First-principles data

compound  case  functional  remark  hole conductivity effective mass (directional harmonic mean) [m_0]
scheelite-type strontium tungstate  uniaxial strain ε = +1.5% along [110]  r²SCAN  doubtful  2.475